Calculated properties

NbOF3(1 0 0) slab (Cmcm) by HSE06, with the vacuum from r²SCAN+rVV10 => ionisation energy calculated with HSE06 10.82 eV, EA (HSE06, most stable surface) 6.77 eV
TaMgCa2O5F(0 1 0) slab (Pc), against: SiC by HSE06, as a correction to r²SCAN (remark: a learned potential puts a cut that couldn't be used 0.12 J/m² lower) => ionisation energy calculated with HSE06 8.09 eV, electron affinity χ calculated with HSE06 1.80 eV